Formula  Symmetry  System  Theory  Remark  Highest phonon wavenumber at q = 0 (without LO–TO splitting) [cm-1]
BaCu2Al  R-3m  uniaxial [0001] strain of +1.5%  r2SCAN  without LO-TO splitting  317